We ran ωB97X-D3(BJ) on the transition state of the gas-phase protolysis TaCl5 + CH3CH2OH → Ta(CH3CH2O)Cl4 + HCl (singlet path) and found that its d(Ta–Cl) of the breaking bond is 2.70 Å, its order of the breaking tantalum-chlorine bond from Mayer analysis is 0.46, its d(H–O) of the breaking bond is 1.39 Å, its order of the breaking hydrogen-oxygen bond from Mayer analysis is 0.24, its forming Ta–O bond length is 1.98 Å and its Mayer bond order of the forming Ta-O bond is 0.83.
We ran ωB97X-D3(BJ) on the reactant complex of the gas-phase protolysis Ta(CH3O)2Cl3 + CH3OH → Ta(CH3O)3Cl2 + HCl (singlet) and found that its Ta–Cl distance (bond broken in the reaction) is 2.41 Å, its MBO(Ta–Cl) for the bond broken during the reaction is 0.90, its H–O distance (bond broken in the reaction) is 0.97 Å, its MBO(H–O) for the bond broken during the reaction is 0.92, its r_Ta–O (bond formed during the reaction) is 2.29 Å and its MBO of the Ta–O bond that forms in the reaction is 0.36.
We ran ωB97X-D3(BJ) on the gas-phase protolysis TaH2Cp2Cl + HCl → TaHCp2Cl2 + H2 and found that its Ta-Cl distance (new bond, first product) is 2.49 Å, its MBO(Ta–Cl) for the new bond in the first product is 0.87, its Hirshfeld charge q(Ta) in the first product is 0.43 e, its r(H-H) for the newly formed bond in product 2 is 0.76 Å and its Mayer bond order (MBO) of the H–H bond formed in the second product is 1.00.